Simulation summary

With r2SCAN, we obtain for Y_Sc (site 2 of 2) in Sc8GeAs5 (space group I-4) (1 in every 16 substituted) a substitution energy of 0.04 eV.
Calculations on the (1 1 0) facet of V2Ti2ZrN5 (space group I4/mmm) (film thickness 4.2 Å) with HSE06 (remark: doubtful) yield a work function of 2.49 eV.